In2ZrY (Pmmm) was studied in r2SCAN, where its net magnetic moment equals 0.00 μB per atom.

Nb3RuS6 (P6_322) was studied in r2SCAN, where its net magnetic moment equals 0.00 μB per atom.

CoZn3O4 (Pmn2_1) was studied in r2SCAN+U, where its net magnetic moment equals 0.00 μB per atom.

Within r2SCAN+U, Co5Ba6O15 (P1) is found to have a net magnetic moment of 0.12 μB per atom.

Rh3NiCa2Ge4 (P-4m2) was studied in r2SCAN, where its net magnetic moment equals 0.00 μB per atom.

Within r2SCAN, Al3Fe8 (R-3m) is found to have a net magnetic moment of 1.77 μB per atom.

PdCu2Tl3F9 (P-3m1) was studied in r2SCAN, where its net magnetic moment equals 0.00 μB per atom.

Within r2SCAN, LiCaPdF6 (P42nm) is found to have a net magnetic moment of 0.11 μB per atom.